{"compound": "Ba4Zn5As4O3(107)", "space_group": "No. 119", "system": "alternative termination", "method": "r2SCAN+rVV10", "remark": "may be polar", "E_surf [J/m2]": 0.8}
{"compound": "KZr8N4Te8", "space_group": "R-3m", "method": "r²SCAN", "density ρ [g/cc]": 5.73, "energy relative to competing phases [meV atom⁻¹]": 189, "cohesive energy (E_coh) [eV/atom]": 5.24, "DOS at the Fermi level [per eV per atom]": 0.43}